Calculated properties

Task: estimate the r2SCAN result for a (1 0 3) slab of tetragonal vanadium iron zinc silicide V₂Fe₄ZnSi (P4/mmm, No. 123).
Answer: surface energy 2.45 J/m²

Q: What does r2SCAN give for the (010) surface of RbTiTe2 (C2/c)?
A: The surface energy is 0.08 J/m².